Simulation summary

Calculations on BiSnTi4 [C2/m] with r2SCAN yield a density of states at the Fermi energy including spin-orbit interaction of 0.58 per eV per atom. With r2SCAN, we obtain for Hf2Zr13 [P-1] a density of states at the Fermi energy including spin-orbit interaction of 0.84 per eV per atom and a cohesive energy including spin-orbit coupling of 5.62 eV atom⁻¹. Calculations on La2MgAu4Sn3 [P-4m2] with r2SCAN yield a density of states at the Fermi energy including spin-orbit interaction of 0.34 per eV per atom. Calculations on La4PtSTe2 [P2/m] with r2SCAN+rVV10 yield a density of states at the Fermi energy including spin-orbit interaction of 0.60 per eV per atom. With r2SCAN+rVV10, we obtain for Bi4SnSr [C2/m] a density of states at the Fermi energy including spin-orbit interaction of 0.38 per eV per atom. Calculations on AlPd2Pt [Fmmm] with r2SCAN yield a density of states at the Fermi energy including spin-orbit interaction of 0.55 per eV per atom. Calculations on Cu3HfS4 [Amm2] with r2SCAN yield a density of states at the Fermi energy including spin-orbit interaction of 0.50 per eV per atom and a cohesive energy including spin-orbit coupling of 4.48 eV atom⁻¹. Calculations on Hg2Tl6SeS2 [C2/m] with r2SCAN+rVV10 yield a density of states at the Fermi energy including spin-orbit interaction of 0.007 per eV per atom. Calculations on AuCa2Sn [Amm2] with r2SCAN yield a density of states at the Fermi energy including spin-orbit interaction of 0.36 per eV per atom. With r2SCAN, we obtain for In6Mg3Sn2 [P1] a density of states at the Fermi energy including spin-orbit interaction of 0.42 per eV per atom. With r2SCAN, we obtain for As3Ir4La2Pd [P-4m2] a density of states at the Fermi energy including spin-orbit interaction of 0.31 per eV per atom. Calculations on K2NpPd2S4 [C2/m] with r2SCAN yield a density of states at the Fermi energy including spin-orbit interaction of 0.35 per eV per atom. With r2SCAN, we obtain for TaNb3Mo8 [Immm] a density of states at the Fermi energy including spin-orbit interaction of 0.43 per eV per atom. Calculations on As2PuZr [R-3m] with r2SCAN yield a density of states at the Fermi energy including spin-orbit interaction of 0.16 per eV per atom. With r2SCAN, we obtain for GeNiPt3 [Pnma] a density of states at the Fermi energy including spin-orbit interaction of 0.57 per eV per atom. With r2SCAN, we obtain for Nb5Pt [Cmmm] a density of states at the Fermi energy including spin-orbit interaction of 0.76 per eV per atom and a cohesive energy including spin-orbit coupling of 6.40 eV atom⁻¹. With r2SCAN, we obtain for B2CaIr2Rh [Cmmm] a density of states at the Fermi energy including spin-orbit interaction of 0.17 per eV per atom and a cohesive energy including spin-orbit coupling of 6.07 eV atom⁻¹. Calculations on IrNiVW [Pmmm] with r2SCAN yield a density of states at the Fermi energy including spin-orbit interaction of 0.55 per eV per atom and a cohesive energy including spin-orbit coupling of 6.07 eV atom⁻¹. With r2SCAN, we obtain for AuGeP2 [I-42d] a density of states at the Fermi energy including spin-orbit interaction of 0.48 per eV per atom. Calculations on MoNb6Ta5 [Cmmm] with r2SCAN yield a density of states at the Fermi energy including spin-orbit interaction of 1.29 per eV per atom. Calculations on IrLa3Zn [Fmmm] with r2SCAN yield a density of states at the Fermi energy including spin-orbit interaction of 0.82 per eV per atom and a cohesive energy including spin-orbit coupling of 4.36 eV atom⁻¹. With r2SCAN, we obtain for SbSn2Ti8 [C2/m] a density of states at the Fermi energy including spin-orbit interaction of 0.56 per eV per atom. With r2SCAN, we obtain for Ag2Au7Cu2 [Imm2] a density of states at the Fermi energy including spin-orbit interaction of 0.28 per eV per atom. Calculations on La2IrAuZn4 [Amm2] with r2SCAN yield a density of states at the Fermi energy including spin-orbit interaction of 0.51 per eV per atom. Calculations on Mo6Nb2W [C2/m] with r2SCAN yield a density of states at the Fermi energy including spin-orbit interaction of 0.48 per eV per atom. Calculations on Pb13Rh4Sr3 [Pm-3n] with r2SCAN yield a density of states at the Fermi energy including spin-orbit interaction of 0.49 per eV per atom. Calculations on Y7AuSe5 [Cmcm] with r2SCAN+rVV10 yield a density of states at the Fermi energy including spin-orbit interaction of 0.53 per eV per atom. Calculations on Sr2Pt3GaSi4 [P-4m2] with r2SCAN yield a density of states at the Fermi energy including spin-orbit interaction of 0.35 per eV per atom. With r2SCAN, we obtain for Pd4Ag3Au4 [Immm] a density of states at the Fermi energy including spin-orbit interaction of 0.37 per eV per atom. Calculations on Ni6ScSn6 [P6/mmm] with r2SCAN yield a density of states at the Fermi energy including spin-orbit interaction of 0.42 per eV per atom. Calculations on CuPt3Y2 [P6_3/mmc] with r2SCAN yield a density of states at the Fermi energy including spin-orbit interaction of 0.42 per eV per atom and a cohesive energy including spin-orbit coupling of 5.60 eV atom⁻¹. With r2SCAN, we obtain for Hf3Sc13 [Amm2] a density of states at the Fermi energy including spin-orbit interaction of 0.82 per eV per atom and a cohesive energy including spin-orbit coupling of 4.38 eV atom⁻¹.